Calculated properties

formula  system  method  remark  result
amorphous phase of Ta₄₅C₃₀N₂₅  melt-quenched  PBEsol  some light atoms bonded to each other; a learned potential made the glass  minimum N–N pair distance r_min 2.45 Å; shortest N–C nearest-neighbor distance 1.45 Å; shortest N–Ta nearest-neighbor distance 1.90 Å; minimum C–C pair distance r_min 1.37 Å; shortest C–Ta nearest-neighbor distance 2.00 Å; minimum Ta–Ta pair distance r_min 2.73 Å
amorphous phase of Ti₃₆Si₅₄N₁₀  melt-quenched  PBEsol  a learned potential made the glass  minimum N–N pair distance r_min 2.53 Å; shortest N–Ti nearest-neighbor distance 1.86 Å; shortest N–Si nearest-neighbor distance 1.78 Å; minimum Ti–Ti pair distance r_min 2.64 Å; shortest Ti–Si nearest-neighbor distance 2.42 Å; minimum Si–Si pair distance r_min 2.26 Å
amorphous phase of Mo₄₅Si₃₀N₂₅  melt-quenched  PBEsol  a learned potential made the glass  minimum N–N pair distance r_min 2.44 Å; shortest N–Si nearest-neighbor distance 1.68 Å; shortest N–Mo nearest-neighbor distance 1.93 Å; minimum Si–Si pair distance r_min 2.32 Å; shortest Si–Mo nearest-neighbor distance 2.36 Å; minimum Mo–Mo pair distance r_min 2.41 Å